KLi2TaSi4O12 in C2; DFT (r2SCAN); shear modulus μ: 32 GPa; tensile modulus: 84 GPa
yttrium oxytelluride (Y₂O₂Te) in P3̄m1; DD-r2SCANH with spin-orbit coupling; minimum direct energy gap less the fundamental gap with the dielectric-dependent hybrid DD-r²SCANH: 0.13 eV
rubidium hexafluorohafnate (Rb₂HfF₆) in P3̄m1; PBE0; DFT-PBE0 energy gap Eg: 10.31 eV
LiCoV₄O₈ in Imm2; r2SCAN+U; largest local moment: 2.47 Bohr magnetons; net magnetization: 0.32 T; energy change from FM to the most stable non-FM ordering: -30 meV per magnetic atom
Zr4SeS7 in P3m1; DFT (r2SCAN); calculated E_gap: 1.24 eV
rhodium diselenide (RhSe₂) in Pnma; hybrid DFT (HSE06); calculated E_gap: 0.31 eV; vs lab value: optical gap 0.6 eV (IrSe2 structure, polycrystal, n-type)
ZrTaN₂ in P6₃/mmc, nonmagnetic calculation; DFT (r2SCAN); average volume per atom: 11.2 A^3/atom
A15 Fe in Pm-3n; DFT (r2SCAN); calculated E_gap: 0.00 eV; vs lab value: Fe (Im-3m): band gap 0 eV (a metal, no gap)